DFT results

With rev-vdW-DF2//r2SCAN+rVV10, we obtain for the reaction [CHO2]* + Mo(CO)6 → [CHO2]Mo(CO)5* + CO at a full inhibitor layer of HCOOH (bound by HCOOH → CHO2* + ½ H2; 5.6 per nm²), less one molecule per cell, on bare TiN(100) (1.78 nm² cell) (remark: not checked against measurements) a reaction energy with the products still adsorbed, referenced to the separated reactants of 0.50 eV and a reaction energy including product desorption, relative to the separated reactants of 0.72 eV.
Calculations on the reaction Ru(tmm)(CO)3 → Ru(tmm)(CO)2* + CO* (Ru(tmm)(CO)3 = tricarbonyl(trimethylenemethane)ruthenium) at a full inhibitor layer of (3-aminopropyl)triethoxysilane (bound by APTES → SiC9H22NO3* + ½ H2; 1.3 per nm²), less one molecule per cell, on clean (0001) surface of ruthenium (1.57 nm² supercell) with optB88-vdW//r2SCAN+rVV10 (remark: not checked against measurements) yield a reaction energy with the products still adsorbed, referenced to the separated reactants of -3.43 eV.
Calculations on the reaction Ru(acac)3 → Ru(acac)2* + acac* (Ru(acac)3 = tris(acetylacetonato)ruthenium) on bare Cu(111) (1.48 nm² cell) with optB88-vdW//r2SCAN+rVV10 (remark: not checked against measurements) yield a reaction energy with the products still adsorbed, referenced to the separated reactants of -1.09 eV.
With optB88-vdW//r2SCAN+rVV10, we obtain for the reaction C2H5S* → C2H4 + SH* at a full inhibitor layer of diethyl disulfide (bound by Et2S2 → 2 C2H5S*; 2.7 per nm²) on bare W(110) (1.48 nm² cell) (remark: r2SCAN+rVV10 missed its lab check on layers' densities and losses; the product isn't quite the equation's) a reaction energy to the adsorbed products of 1.24 eV and an E_rxn, separated final state of 1.04 eV.
Calculations on the reaction Ru(EtCp)* + H2 → RuH(EtCp)* + H* (with that H on an atom that held the fragment) on amorphous SiO2 carrying chemisorbed O-Ru(EtCp)* (from Ru(EtCp)(NC4H4) + O-H*, pyrrole eliminated), 4.1 OH per nm² (1.45 nm² supercell) with optB88-vdW//r2SCAN+rVV10 (remark: not checked against measurements; one patch of a glass that a learned potential made; the precursor's own reaction is doubtful; the slab has a lower form) yield a reaction energy with the products still adsorbed, referenced to the separated reactants of 0.55 eV.
With ωB97M-V//r2SCAN+rVV10, we obtain for the reaction N-H* + HfCp(NMe2)3 → N-Hf(NMe2)3* + CpH (HfCp(NMe2)3 = (cyclopentadienyl)tris(dimethylamido)hafnium) on amorphous Si3N4 with 4.3 NH2 and 4.3 NH per nm² (1.16 nm² cell) (remark: not checked against measurements; its edge-sharing tetrahedra may be unusually reactive; one patch of a glass that a learned potential made; the slab has a lower form) a reaction energy with the products still adsorbed, referenced to the separated reactants of -0.71 eV, a reaction energy including product desorption, relative to the separated reactants of -0.26 eV and an energy of desorption of the volatile product of 0.45 eV.
Calculations on the reaction MoO2Cl2 → MoO2Cl* + Cl* at a full inhibitor layer of butanethiol (bound by BuSH + F* → C4H9S* + HF; 4.2 per nm²) on HfO2 (amorphous, 6.7 surface F per nm²) (1.19 nm² supercell) with HSE06-D3(BJ)//r2SCAN+rVV10 (remark: not checked against measurements; one patch of a glass that a learned potential made; other bonds change too; the slab has a lower form) yield a reaction energy with the products still adsorbed, referenced to the separated reactants of -0.36 eV.
With r2SCAN+rVV10, we obtain for the reaction [C2H5O]* + Ru(tmm)(CO)3 → [C2H5O]Ru(tmm)(CO)2* + CO (Ru(tmm)(CO)3 = tricarbonyl(trimethylenemethane)ruthenium) at a full inhibitor layer of ethanol (bound by EtOH + OH* → C2H5O* + H2O; 3.4 per nm²) on a-MoO3 with 4.1 OH/nm² (Mo native oxide model) (1.46 nm² supercell) (remark: not checked against measurements; one patch of a glass that a learned potential made) a reaction energy including product desorption, relative to the separated reactants of 1.30 eV.
Calculations on the reaction MoCl5 → MoCl4* + Cl* at a full inhibitor layer of (dimethylamino)dimethyl(3,3,3-trifluoropropyl)silane (bound by SiMe2(C2H4CF3)(NMe2) → SiC7H15NF3* + ½ H2; 2.0 per nm²) on clean (110) surface of molybdenum (1.54 nm² supercell) with optB88-vdW//r2SCAN+rVV10 (remark: not checked against measurements; other bonds change too) yield a reaction energy with the products still adsorbed, referenced to the separated reactants of -5.17 eV.